{"compound": "underdense amorphous InGaZnO4 of density 5.53 g/cm³", "system": "H atom (of a hydroxyl; nearest O at 0.972 and 2.37 Å; its O has In at 2.13 Å (which has 6 O), In at 2.13 Å (5 O)) at interstitial H (charge +1; as a hydroxyl; nearest metals In at 2.6 Å, In at 2.7 Å, Zn at 2.8 Å, Zn at 3.0 Å and In at 3.1 Å)", "method": "HSE06 on r2SCAN geometries", "remark": "such values missed their lab check, which had only other elements; a learned potential made the glass", "²H C_Q [MHz]": 0.282, "EFG asymmetry parameter η": 0.06}